Simulation summary

With rev-vdW-DF2, we obtain for the band of the O-H stretch of OH bonded to two Al (one mode per cell) at the reacting site after the step O-H* + RuCp2 → O-Ru(C5H5)* + CpH on hydroxyl-covered (0001) face of alpha-Al2O3 with 15.3 bridged OH groups/nm² (1.4 nm² cell) (remark: such values missed their lab check in r2SCAN+rVV10; the product may have lower forms) a band position (harmonic approximation) of 3675 cm^-1.
Calculations on the reaction O-SnMe3* + NH3 → O-SnMe2(NH2)* + CH4 (co-reactant's ligand exchange; following O-H* + SnMe4 → O-SnMe3* + CH4; the grafted Sn is bonded to one O of the surface) on OH-terminated α-cristobalite SiO2(101) with 4.9 OH nm⁻² as single silanols (1.63 nm² cell) with HSE06-D3(BJ)//r2SCAN+rVV10 (remark: not checked against measurements) yield an E(pre-reaction complex) − E(surface) − E(gas-phase reactant) of -0.67 eV, an E(separated products) − E(separated reactants) of -0.53 eV, a ΔE_rxn from separated reactants to products still adsorbed on the surface of -0.68 eV and a ΔE for desorption of the volatile product of 0.15 eV.
With harmonic transition-state theory on r2SCAN+rVV10//rev-vdW-DF2, we obtain for the reaction RuCl2(CO)3* → RuCl2(CO)2* + CO* on Ru(0001) precovered with 11.8 Si per nm² (1.02 nm² cell) (remark: the same calculation in rev-vdW-DF2 missed its lab check on clean surfaces' barriers; the surface itself rearranges; an adsorbed state may be short-lived; it may split as it lands; the layer has a lower arrangement that the search missed; the barrier may be too high, as the path starts above the reactants' lowest state; the layer rearranges into a lower form than its reference; may be too fast, as any rise to the separated fragments isn't counted) a log₁₀ of the forward rate constant k_f (s⁻¹) at 200 °C of 1.0, a log₁₀ of the forward rate constant k_f (s⁻¹) at 300 °C of 3.1 and a log₁₀ of the forward rate constant k_f (s⁻¹) at 400 °C of 4.6.
Calculations on the V_O–Sc_Hf center in monoclinic HfO2 (space group P2_1/c, No. 14) (on the O site with 3 Hf neighbours at a mean 2.08 Å, net spin 0 μB at charge +1 and 1 μB at charge 0, in a metastable form at charge 0) with DD-r2SCAN + one-dimensional multiphonon theory with HSE06 coupling (remark: such values missed their lab check badly, and real capture can be far faster) yield a σ_n (direct multiphonon, 300 K, q = +1) of 1.4e-15 cm².
With r2SCAN, we obtain for a freestanding 1.08 nm thick membrane with (0001) surface orientation, made of Os (space group P6_3/mmc, No. 194) (5 atomic layers, with 7.7 H atoms/nm² adsorbed in an ordered layer on the top face) a DOS at E_F per conductor atom of 0.997 states/(eV atom).
Calculations on a single ruthenium adatom at the B-type step edge, with its triangular microfacet, on gold (111) with transition-state theory on PBEsol with r2SCAN+rVV10's prefactor (remark: the same calculation in r2SCAN+rVV10 missed its lab check on barriers; the adatom is metastable, as it's lower once it enters or rearranges the surface; the prefactor is assumed, and may be tenfold off; only a scale, as the barrier is under 3 kT) yield a k_ex,down per path (T = 25 °C) of 6.9e+11 s⁻¹, a k_ex,down per path (T = 100 °C) of 8.7e+11 s⁻¹, a k_ex,down per path (T = 250 °C) of 1.1e+12 s⁻¹ and a k_ex,down per path (T = 400 °C) of 1.3e+12 s⁻¹.
With HSE06 ΔSCF on r2SCAN+rVV10 geometries, we obtain for a C atom (in CO2; bonded to 2 O, and to N of the surface) of reacted CO2 (turned into CH2NO2 (with NH2 from the slab, on Al)) on NH2-terminated AlN(0001) with NH3 replacing NH2 on one in four of the top Al atoms (coverage 1.00 per nm²) (remark: its lab check passed, but had no case like this; the slab has an unscreened polarization field; the slab's own field lowers the top's lines by roughly 0.55 eV against the substrate's; other products may be lower; less sure, as electrons probably drifted into a level that the hole pulls down) a BE(C 1s) relative to E_vac of the surface prior to adsorption (single-line experimental calibration) of 293.72 eV.
Calculations on the reaction CH3N(C)CH2CHCH2* → CH3N(C)CH2CCH2* + H* on Ni(111) with harmonic transition-state theory on RPBE//rev-vdW-DF2 yield a log₁₀ of the forward rate constant k_f (s⁻¹) at 200 °C of 6.0, a log₁₀ of the forward rate constant k_f (s⁻¹) at 300 °C of 7.2, a log₁₀ of the forward rate constant k_f (s⁻¹) at 400 °C of 8.1 and a log10 of the reverse rate constant in s⁻¹ at 300 °C, per site at unit coverages of 8.0.
Calculations on hexagonal 2H-MoTe2 (P63/mmc) with Te sites 2.08% occupied by F (5.4×10²⁰ dopants/cm³) (bulk layered crystal, periodic array of neutral dopants, at the undoped r2SCAN+rVV10 lattice, site symmetry m, no spin-orbit coupling) with r2SCAN on r2SCAN+rVV10 geometries (remark: not checked against measurements; another form is close in energy, and other methods may prefer it) yield a ΔE_V on doping (host-core aligned) of 0.002 eV, a Bloch character retained by the valence band edge of 97 %, a fluorine character of the valence band edge of 0.2 %, an E_v(minority spin) − E_v(majority spin) of 0.016 eV, an E_C(doped) − E_C(undoped) with the host cores aligned of 0.015 eV and a CBM spectral weight of 91 %.
Calculations on the Na_Zn–N_O center in wurtzite OZn (space group P6_3mc, No. 186) (charge -1, spin 1/2, about C3v symmetry, nucleus: N with 3 Zn at 1.93 Å and 1 Na at 2.30 Å, part of the defect and with the most spin) with HSE06 yield a ¹⁴N principal hyperfine coupling constant (smallest in magnitude) of -12.1 MHz, an intermediate-magnitude principal value of the ¹⁴N hyperfine tensor of -12.1 MHz, a principal ¹⁴N hyperfine coupling constant of largest magnitude of 103 MHz and a core contribution to A_iso(¹⁴N) of -39.5 MHz.
With PBEsol, we obtain for perovskite-phase SrHfO3 with C occupying 1 of the Hf sites in 8 formula units (stress-free, space group P1, pseudocubic axes a ≤ b ≤ c) (remark: the same calculation in r2SCAN+rVV10 missed its lab check) a frequency of the soft mode polarized along a of 242 cm^-1, a polar soft-mode frequency ω_SM along b of 196 cm^-1, a soft-mode frequency (E ∥ c) of 51 cm^-1, a relative contribution of the soft mode to the lattice dielectric constant along a of 0.14, a fractional soft-mode contribution to ε_ion along b of 0.09 and a relative contribution of the soft mode to the lattice dielectric constant along c of 0.08.
Calculations on an In atom (neighbours O at 2.10, 2.14, 2.19 and 2.40 Å; nearest metal Ga at 2.94 Å; 3.43 Å from the defect) with the most spin in its sphere at an O vacancy holding one H (charge 0; as H on metal; the missing O was bonded to 2 In and 1 Zn; nearest metals In at 2.0 Å, Zn at 2.1 Å, In at 2.6 Å, Ga at 3.2 Å and Ga at 3.3 Å) in InGaZnO4 (amorphous, quench rate = 270 K/ps) with LAK on r2SCAN geometries (remark: not checked against measurements; a learned potential made the glass; it may ionize in a larger cell; the isotropic part lacks core polarization; this form is never the stable one in HSE06) yield a ¹¹⁵In hyperfine tensor average (A_xx + A_yy + A_zz)/3 of 6623 MHz, a smallest-magnitude eigenvalue of the In-115 hyperfine matrix of 6543 MHz, a ¹¹⁵In A-tensor principal value (middle by absolute value) of 6548 MHz and a principal value of A(¹¹⁵In) with the largest magnitude of 6779 MHz.
Calculations on In on C's site in C (space group Fd-3m) (charge 0, spin 1/2, about C3v symmetry, nucleus: C with 3 C at 1.49 Å and 1 In at 1.95 Å, with the most spin) with r2SCAN on HSE06 geometries (remark: in a test radical the isotropic part was over 25% off the all-electron value) yield a ¹³C isotropic hyperfine parameter a_iso of 83.1 MHz and an axial component b of the carbon-13 hyperfine tensor (A∥ = a + 2b) of 51.8 MHz.
Calculations on gaseous LaCpBr (name: bromo(cyclopentadienyl)lanthanum) with ωB97M-V//ωB97X-D3(BJ) (remark: not checked against measurements; spin-contaminated) yield an adiabatic electron affinity of 0.79 eV.
Calculations on the TS of the protolysis Nb(OH)2F3(g) + H2O(g) → Nb(OH)3F2(g) + HF(g) (singlet path) with ωB97X-D3(BJ) yield a H-F distance (forming bond) of 1.02 Å and a MBO(H···F) for the bond being formed of 0.70.
Calculations on W-doped rutile GeO2 (P42/mnm) with 2.08% of the Ge sites substituted (7.5×10²⁰ cm⁻³) (periodic array of neutral dopants, at the undoped r2SCAN lattice, site symmetry mmm, no spin-orbit coupling) with r2SCAN (remark: not checked against measurements; another form is close in energy, and other methods may prefer it; dopant states pin the Fermi level, so the carrier count is an estimate) yield a doped-to-undoped conduction band velocity ratio at the filling level for one electron per dopant, corrected for supercell band folding of 0.98, a Bloch spectral weight of the unfolded CB where E_F would lie if each dopant donated one electron of 97 %, a W character of the CB (at E_F for 1 e⁻ per dopant) of 0.3 % and a percentage contribution of the replaced atom to the undoped conduction band, at the level it would fill to if each dopant gave one electron of 1.2 %.
With HSE06, we obtain for the V_Mg–N_O center in B1 MgO (charge 0, spin 1/2, about Cs symmetry) (remark: this charge is never the stable one) a sum of Mg atomic spin populations of 0.04 electrons, a sum of N atomic spin populations of 0.70 electrons and a sum of O atomic spin populations of 0.26 electrons.
With r2SCAN on HSE06 geometries, we obtain for the Ir_Zr defect in baddeleyite (O2Zr) (charge 0, spin 1/2, about C1 symmetry, nucleus: Ir with 6 O at 1.94 to 2.12 Å, part of the defect and with the most spin) a Voronoi atomic spin population ρ of 0.711 electrons.
With RPBE on rescaled rev-vdW-DF2 geometries, we obtain for a layer of atomic F on the Si-terminated hexagonal MoSi2(10-11) surface (5.6 F atoms/nm²) (remark: the same calculation in rev-vdW-DF2 missed its lab check on pure metals) an average F adsorption energy referenced to gaseous HF less half a H2 molecule, negative if exothermic of -1.02 eV.
With r2SCAN+rVV10, we obtain for a top Y atom (originally bonded to 3 O and 3 F) carrying 1 I (the surface has 1 F fewer) on surface-fluorinated bixbyite Y2O3(111) (F coverage: 3.1 atoms/nm²) (1.94 nm² cell) (remark: a state may be metastable) an Y Bader charge of 2.19 e, a distance the Y atom is displaced outwards of 0.00 Å, a shortest bond length between the Y atom and the surface of 2.15 Å and a number of bonds anchoring the yttrium atom to the surface that remain of 5.
Calculations on Ni(EtCp)2 adsorbed on Ni/Si-terminated NiSi(111) precovered with 2.6 N(CH3)2 per nm² (1.54 nm² cell) with RPBE//rev-vdW-DF2 (remark: the same calculation in rev-vdW-DF2 missed its lab check on clean surfaces) yield a ΔE_ads (negative for stable adsorption) of 0.70 eV and a change in adsorbate binding energy from the clean surface (positive = weakened, negative = strengthened) of 1.29 eV.
Calculations on gaseous PdH(acac) (name: (acetylacetonato)hydridopalladium) with G0W0@ωB97X-D3(BJ)//ωB97X-D3(BJ) (remark: not checked against measurements) yield an electron binding energy of occupied level 7, numbered downward from the highest with degenerate levels taken together of 12.4 eV, an electron binding energy of occupied level 8, numbered downward from the highest with degenerate levels taken together of 12.7 eV, an electron binding energy of occupied level 9, numbered downward from the highest with degenerate levels taken together of 13.2 eV, an electron binding energy of occupied level 10, numbered downward from the highest with degenerate levels taken together of 14.0 eV, an electron binding energy of occupied level 11, numbered downward from the highest with degenerate levels taken together of 14.3 eV and an electron binding energy of occupied level 12, numbered downward from the highest with degenerate levels taken together of 14.6 eV.
With transition-state theory on RPBE with r2SCAN+rVV10's prefactor, we obtain for a single iron adatom at an A-type step, with its square microfacet, on Ag(111) (remark: the same calculation in r2SCAN+rVV10 missed its lab check on barriers; the prefactor is assumed, and may be tenfold off) a k_ex,down per path (T = 25 °C) of 3.9e+09 s⁻¹, a k_ex,down per path (T = 100 °C) of 1.4e+10 s⁻¹ and a k_ex,down per path (T = 250 °C) of 5.8e+10 s⁻¹.
With rev-vdW-DF2, we obtain for SiHCl3* → SiHCl2* + Cl* over Si-terminated CoSi2(111) in the presence of 3.4 acetylacetonate (acac) per nm² (1.49 nm² cell, acac: acetylacetonate) (remark: this method missed its lab check on clean surfaces' barriers; the layer rearranges into a lower form than its reference; the layer has a lower arrangement that the search missed; the barrier may be too high, as the path starts above the reactants' lowest state; counts from the reactant's rearranged layer; the top may be too high, as its layer is in a higher form than the reactant's; the barrier may be too low, as DFT didn't follow the whole path) a forward activation barrier from the adsorbed reactant of 1.89 eV.